First-principles data

compound & symmetry & system & method & remark & result \\
\hline
wurtzite AlN & P63mc & O on N's site, net spin 1 μB at charge 0 and 0 μB at charge -1 & DD-r2SCAN & one charge is never the lowest (negative U); one vibration describes it poorly; such values missed their lab check & Huang–Rhys S of the final charge state 0 after a vertical transition at the geometry of charge state -1 38; effective phonon energy at charge 0, 0/-1 configuration coordinate 38 meV; Huang–Rhys S of the final charge state -1 after a vertical transition at the geometry of charge state 0 33; effective phonon energy at charge -1, 0/-1 configuration coordinate 39 meV; free-to-bound emission linewidth at 0 K (hole capture in charge state -1) 0.57 eV \\
amorphous In-Ga-O with In:Ga = 1:2 & - & O atom (bonded to 3 Ga; 3.76 Å from the defect) at interstitial H (charge -1; as a hydroxyl; nearest metals In at 2.5 Å, In at 2.5 Å, Ga at 2.5 Å, Ga at 2.6 Å and In at 2.6 Å) & DFT-r2SCAN & not checked against measurements; a learned potential made the glass; metals trap two of the electrons, and in HSE06 such forms are almost never as stable as charge +1; without the cell's charged background, about 0.2 eV higher per unit of positive charge; with the core hole its sign may differ & initial-state O 1s core-level binding energy shift relative to the O average in the defect-free film -0.26 eV; O 1s binding energy shift without final-state effects, relative to the same atom in the absence of the defect -0.07 eV \\